CaCu4SbAs (Cmmm), at 3 GPa; PBEsol; average volume per atom: 15.9 Å³ per atom
ZrSnPt2Se8 (P1), -2% biaxial strain in the (001) plane; r²SCAN+rVV10; average volume per atom: 23.3 Å³ per atom